Computed values

crystal	case	theory	remark	change in E_ads with respect to the pristine surface (positive = less strongly bound) [eV]
HI adsorbed on Ru(0001) precovered with 7.9 Cl per nm²	1.02 nm² cell	r2SCAN+rVV10//rev-vdW-DF2	the same calculation in rev-vdW-DF2 missed its lab check on clean surfaces; an adsorbed state may be short-lived; it binds differently on the clean surface	0.68
adsorbed MoOCl4 on Mo(110) with preadsorbed Cl at 5.3 atoms/nm²	1.12 nm² cell	RPBE//rev-vdW-DF2	the same calculation in rev-vdW-DF2 missed its lab check on clean surfaces; the layer rearranges into a higher form than its reference, and a lower one may exist; it may split as it lands; an adsorbed state may be short-lived	1.97